Computed values

Task: estimate the r2SCAN meta-GGA result for LuInO$_{3}$ in R-3.
Answer: density 8.51 g/cm³, energy above competing phases 45 meV/atom and cohesive energy 5.86 eV/atom
In the lab, LuInO3 (P63cm) shows a density of 8.3 g/cm³.

Task: estimate the r2SCAN meta-GGA result for PdBi in P6$_{3}$/mmc.
Answer: density 11.57 g/cm³, energy above competing phases -47 meV/atom, cohesive energy 3.49 eV/atom and states at Fermi level 0.42 per eV per atom
In experiments on it, the density is 11.88 g/cm³ (sobolevskite, X-ray density).

Task: estimate the r2SCAN+U result for MgNiPdO4 in P2/m.
Answer: density 5.59 g/cm³ and energy above competing phases 9 meV/atom

Task: estimate the r2SCAN+rVV10 result for Dy$_{4}$MgScAlZrO$_{12}$ in P-1.
Answer: density 7.40 g/cm³

Task: estimate the r2SCAN meta-GGA result for MgZn$_{4}$InAlO$_{8}$ in R3m.
Answer: density 5.34 g/cm³, energy above competing phases 31 meV/atom and cohesive energy 4.53 eV/atom

Task: estimate the r2SCAN meta-GGA result for ZrOSe in P2$_{1}$3.
Answer: density 6.19 g/cm³, energy above competing phases 34 meV/atom and cohesive energy 6.31 eV/atom

Task: estimate the r2SCAN+rVV10 result for (SF$_{3}$)(BF$_{4}$) in Cmc2$_{1}$.
Answer: density 2.20 g/cm³, energy above competing phases 19 meV/atom and cohesive energy 4.06 eV/atom

Q: What does r2SCAN meta-GGA give for FeB$_{2}$ in P6/mmm?
A: The density is 5.74 g/cm³ and the cohesive energy is 5.61 eV/atom.

Q: What does r2SCANh give for Na$_{2}$BiTi$_{2}$NbO$_{3}$F$_{12}$ in Cc?
A: The density is 3.93 g/cm³.

Q: What does HSE06 hybrid DFT give for NaSmGeO4 in Pnma?
A: The density is 5.05 g/cm³ and the energy above competing phases is -29 meV/atom.
Experimentally, NaSmGeO4 (Pna21) has a density of 5.13 g/cm³ (single crystal, X-ray density, X-ray diffraction).

Task: estimate the r2SCAN meta-GGA result for Zr$_{2}$MoC$_{3}$ in P6$_{3}$/mmc.
Answer: density 7.12 g/cm³, cohesive energy 7.14 eV/atom and states at Fermi level 0.224 per eV per atom

Task: estimate the r2SCAN meta-GGA result for Be$_{2}$Ge$_{5}$N$_{8}$ in Pmn2$_{1}$.
Answer: density 5.22 g/cm³, energy above competing phases 69 meV/atom and cohesive energy 4.77 eV/atom

Q: What does r2SCAN meta-GGA give for HfB$_{12}$ in Fm-3m?
A: The density is 5.11 g/cm³, the energy above competing phases is 52 meV/atom, the cohesive energy is 6.40 eV/atom and the states at Fermi level is 0.10 per eV per atom.

Task: estimate the r2SCAN+rVV10 result for Li4CuAgSb2 in Pmma.
Answer: density 4.87 g/cm³, energy above competing phases 33 meV/atom, cohesive energy 2.88 eV/atom and states at Fermi level 0.07 per eV per atom

Task: estimate the r2SCAN meta-GGA result for HgAs$_{2}$ in Pna2$_{1}$.
Answer: density 7.04 g/cm³ and cohesive energy 2.03 eV/atom

Task: estimate the r2SCAN meta-GGA result for Tl2AgInSb2Te2Se4 in P-3m1.
Answer: density 7.08 g/cm³, energy above competing phases 32 meV/atom and cohesive energy 2.80 eV/atom

Task: estimate the r2SCAN+rVV10 result for Zn4GeTe5 in P3m1.
Answer: density 5.75 g/cm³, energy above competing phases 28 meV/atom and cohesive energy 2.74 eV/atom

Task: estimate the r2SCAN meta-GGA result for Ag$_{2}$ZnO$_{2}$ in P4$_{1}$2$_{1}$2.
Answer: density 7.36 g/cm³, energy above competing phases 12 meV/atom and cohesive energy 3.31 eV/atom

Q: What does r2SCAN meta-GGA give for Y3Ni2B2N3 in I4/mmm?
A: The density is 6.18 g/cm³, the energy above competing phases is -4 meV/atom, the cohesive energy is 6.21 eV/atom and the states at Fermi level is 0.26 per eV per atom.

Q: What does r2SCAN+rVV10 give for Sc$_{2}$ZnAl in Fm-3m?
A: The density is 4.03 g/cm³, the energy above competing phases is 1 meV/atom, the cohesive energy is 3.91 eV/atom and the states at Fermi level is 0.59 per eV per atom.

Q: What does vdW-DF3-opt2 give for Pb$_{2}$SnAs$_{2}$ in R-3m?
A: The density is 8.12 g/cm³, the energy above competing phases is 26 meV/atom and the states at Fermi level is 0.29 per eV per atom.

Q: What does r2SCAN meta-GGA give for Mg$_{17}$Ga$_{12}$ in I-43m?
A: The density is 3.72 g/cm³, the energy above competing phases is 52 meV/atom, the cohesive energy is 2.29 eV/atom and the states at Fermi level is 0.32 per eV per atom.

Task: estimate the r2SCAN+D4 result for GeTe in Cmc21.
Answer: density 4.88 g/cm³ and energy above competing phases 134 meV/atom
In the lab, GeTe (R3m) shows a density of 6.19 g/cm³ (298 K).

Task: estimate the r2SCAN+rVV10 result for CdZn3Se4 in P63mc.
Answer: density 5.44 g/cm³, energy above competing phases 12 meV/atom and cohesive energy 2.94 eV/atom